First-principles data

| compound | space group | method | ionisation energy [eV] |
|---|---|---|---|
| BaSr3Cu12O16(001) | Immm, No. 71 | r2SCAN | 2.10 |